formula	symmetry	case	theory	remark	result
monoclinic Sr3Ca3CoCu2Al3	Cm, No. 8	1 GPa	HSE	-	electronic DOS in a window of about ±0.4 eV centered on the Fermi energy 0.704 states/eV per atom
trigonal Ga3As2Sb	P3m1, No. 156	-	GGA-PBEsol	-	shear modulus (VRH average) 35.55 GPa; isotropic Young's modulus in the Voigt–Reuss–Hill (VRH) scheme 89.35 GPa; elastic modulus C11 111.9 GPa; elastic modulus C12 39.38 GPa; elastic modulus C13 30.57 GPa; elastic modulus C33 126.3 GPa
tetragonal MgCdSe2	P-4m2, No. 115	+1.5% (100) biaxial strain, out-of-plane dimension fixed	GGA-PBEsol	doubtful	static dielectric constant ε_0 9.2
rhombohedral Zn2BiS	R-3m, No. 166	-	r2SCAN+rVV10	-	electronic DOS in a window of about ±0.2 eV centered on the Fermi energy 0.234 states/eV per atom; average Fermi velocity 9.115 10⁵ m/s
GeTe2	P21/c	on the lattice of SiTe2	r2SCAN+D3(BJ)	without LO-TO splitting	highest optical phonon frequency at Γ 252 cm-1
monoclinic AgGaTe2O8	C2/m, No. 12	-	HSE	doubtful: it relaxed to a cell whose proportions differ from the given one's by over 8%; without LO-TO splitting	highest optical phonon frequency at Γ 883 cm-1
tetragonal LiZn2GaS4	I-42m, No. 121	-	r²SCAN	-	lattice constant a 5.455 Å; cell length c 10.58 Å; density 3.541 g/cc; mean nearest-neighbour (NN) spacing 2.311 Å; shortest bond length from S to its first coordination sphere 2.282 Å; distance from S to its farthest first-shell neighbor 2.395 Å
tetragonal SrCdAg5	I-4m2, No. 119	-	PET-OMat-S (machine-learned potential)	without LO-TO splitting	highest optical phonon frequency at Γ 180 cm-1
hexagonal Ti4ZnInO2	P-6m2, No. 187	-	r²SCAN	-	computed bandgap energy 0.00 eV
rhombohedral CoNi3	R-3m, No. 166	+2.4% (0001) biaxial strain, out-of-plane dimension fixed	GGA-PBEsol	without LO-TO splitting	highest optical phonon frequency at Γ 290 cm-1
NdNi4Ag	F-43m	-	MACE-MPA-0 (machine-learned potential)	-	formation energy -0.21 eV/atom
orthorhombic In4AlAs2Sb3	Imm2, No. 44	-	r²SCAN	-	volume 31.2 Å³/atom
rhombohedral Sc3N2	R-3m, No. 166	-	HSE	-	electronic DOS in a window of about ±0.2 eV centered on the Fermi energy 0.462 states/eV per atom; elastic modulus C11 300.2 GPa; elastic modulus C12 80.80 GPa; elastic modulus C13 39.97 GPa; elastic modulus C33 271.2 GPa; elastic modulus C44 -48.45 GPa
triclinic Mo3Se3S2Te	P1, No. 1	in the unit cell of Hf3Se3S2Te	rVV10	-	lowest zone-center optical phonon frequency (negative if imaginary) 29.99 cm-1
tetragonal MoCr7	I4/mmm, No. 139	-	HSE	-	electronic DOS in a window of about ±0.2 eV centered on the Fermi energy 0.348 states/eV per atom
InGa4Al3As8	R3m	-	r2SCAN+rVV10	doubtful: it includes the strain energy of another functional's geometry	formation energy -0.48 eV/atom